Formula	Case	Theory	Remark	Average adatom–adatom binding energy per atom of the cluster, isolated-adatom reference (positive = attractive) [eV]	Adatom detachment energy (one atom, final state an isolated adatom) [eV]	E/atom above the bulk metal [eV]	per-atom atomisation energy of the adsorbed cluster into gas-phase atoms, leaving the clean slab [eV]
2-atom Zn cluster on the Ta(110) surface	lowest form found, unreacted with the surface	RPBE	the same calculation in r2SCAN+rVV10 missed its lab check	-0.01	-0.03	-0.43	1.17